Computed values

We ran collision-limit rate theory on ωB97M-V//ωB97X-D3(BJ) on the gas-phase ligand exchange MnCp2 + AlH3 → MnHCp + AlH2Cp (remark: not checked against measurements; no saddle was found, and the real rate may be far lower; a ground state's spin is unsure) and found that its log10 of an upper limit on the reaction probability per collision at 100 °C in the high-pressure limit is -3.4, its log10 of an upper limit on the reaction probability per collision at 200 °C in the high-pressure limit is -2.4, its log10 of an upper limit on the reaction probability per collision at 300 °C in the high-pressure limit is -1.7 and its log10 of an upper limit on the reaction probability per collision at 400 °C in the high-pressure limit is -1.2.